Simulation summary

Crystal & Method & Ge-Cl bond distance to the departing ligand in the reactant complex [Å] & Total WMBO to the leaving ligand & Relaxed force constant of the breaking bond [N/m] & QTAIM charge of the leaving ligand in the reactant [e] & Unrelaxed electronic dissociation energy [kJ/mol] \\
\hline
gas-phase reaction GeFCl3 → GeFCl2 + Cl & PBE0-D3(BJ) & 2.103 & 0.92 & 289 & -0.49 & 379 \\